Computed values

Y4SiSbTe2 (P2/m, No. 10) by r²SCAN => enthalpy of formation -1.45 eV per atom
Cs2PdBi2 (Cmcm), (010) surface, 22.7 Å film by GGA-PBEsol => EA 2.08 eV
InBiO2 (R-3m), Pb substituting for In, 1 in 7 by PET-OMat-S (machine-learned potential) => ΔE_sub 1.28 eV
Ta2CrB2 (tantalum chromium boride) (P4/mbm, No. 127), C atom occupying a B lattice site (CB), 1 of 12 replaced by r2SCAN+rVV10 => density of states N(E) averaged over approximately EF ± 0.4 eV 0.263 states/eV per atom
BeZnS2 (Cm), (11-20) surface, 7.2 Å film by HSEsol => calculated lowest direct bandgap 4.350 eV
RhPd2Cu9 intermetallic (P4/mmm, No. 123), neutral Cu vacancy (VCu) (site 3 of 4), vs. pure elements, 48 atoms/cell by vdW-DF2 (remark: doubtful: it includes the strain energy of another functional's geometry) => formation energy E_f 0.06 eV
CdSiAs2 (P-4m2, No. 115), In atom occupying a Si lattice site (InSi), 1 of 8 replaced by LDA (remark: doubtful: it includes the strain energy of another functional's geometry) => ΔE_sub -0.50 eV
SnAg2S2Se(100) slab (Cmc21, No. 36), film thickness 12.2 Å by r2SCAN+D3(BJ) => surface formation energy 0.33 J/m²
Ca4ZnO5 (calcium zinc oxide) (I4, No. 79), (110) slab, film thickness 10.4 Å by r2SCAN+rVV10 => calculated Eg 2.57 eV
Cd2ZnBe3Se3Te3(10-10) slab (P31m, No. 157), film thickness 6.1 Å by HSE => E_vac − E_VBM 6.15 eV
CaPtAl intermetallic, (10-10) surface slab, thickness ≈ 12 Å, indices referred to the ordered cell, Zr substituted for the outermost Ca by N12 => WF 3.31 eV
ScMnGe (scandium manganese germanide) (P-62m, No. 189), (10-10) slab, film thickness 5.6 Å by HSE => density of states N(E) averaged over approximately EF ± 0.2 eV 0.332 states/eV per atom, spin polarization ratio near the Fermi energy -5.54 %, largest single-site spin moment (m_max) 4.011 μ_B
CdPb5Se3Te3 (P1, No. 1), Bi atom occupying a Te lattice site (BiTe) (next to 1 Cd and 5 Pb), 1 of 6 replaced by HSE => calculated largest eigenvalue gap in the neighborhood of the Fermi level 0.747 eV, calculated ε(lowest unoccupied) − ε(highest occupied) 0.000 eV
Sn5Ge4Si3 (P3m1, No. 156), Mn atom occupying a Si lattice site (MnSi) (next to 3 Ge and 1 Sn), 1 of 9 replaced by LDA (remark: doubtful) => ΔE_sub 1.72 eV
NaAlP2S6 (Fdd2), neutral Al vacancy, 40-atom cell by r²SCAN => average displacement of first-nearest-neighbor atoms away from the defect site 0.019 Å, maximum host-atom displacement 0.780 Å
MgNiSi (magnesium nickel silicide) (Pnma, No. 62) by HSE => density of states N(E) averaged over approximately EF ± 0.4 eV 0.285 states/eV per atom
Ti2NiAl3 intermetallic (P63/mmc, No. 194) by EAM (force field) (remark: doubtful: it relaxed to a cell whose proportions differ from the given one's by over 8%) => polycrystalline shear modulus in the Voigt-Reuss-Hill approximation 24.53 GPa, E_Hill 67.38 GPa, elastic stiffness c11 124.9 GPa, elastic stiffness c12 69.68 GPa, elastic stiffness c13 73.35 GPa, elastic stiffness c33 117.6 GPa
Mg5Si3 (magnesium silicide) (Fmmm, No. 69), Al atom occupying a Si lattice site (AlSi) (5-fold site), 1 of 12 replaced by r²SCAN => density of states N(E) averaged over approximately EF ± 0.4 eV 0.315 states/eV per atom
ZnAl2Se4 (I-42m), (101) surface, 14.6 Å film by r2SCAN+D4 => EA 3.82 eV
ordered RuGe0.125Si0.875 (P4/mmm, No. 123), neutral Ge antisite on the Si site (GeSi) (site 1 of 5), vs. pure elements, 32 atoms/cell by GGA-PBEsol => formation energy E_f 0.94 eV
SrMnF6 (R-3m), (11-20) surface, 10.7 Å film by HISS => EA 5.80 eV
ZnSiO3 (Ibam, No. 72), Sn atom occupying a Si lattice site (SnSi), Sn doping level: 8.33% by HSE => calculated largest eigenvalue gap in the neighborhood of the Fermi level 4.900 eV, calculated ε(lowest unoccupied) − ε(highest occupied) 4.900 eV
AlGa7N5P3 (Pm, No. 6), neutral Ga vacancy (VGa) (site 1 of 7), vs. pure elements, 32 atoms/cell by r²SCAN => formation energy E_f 3.96 eV
Mn3Ni (P63/mmc) by PET-OMat-S (machine-learned potential) (remark: without LO-TO splitting) => highest optical phonon frequency at Γ 293 cm⁻¹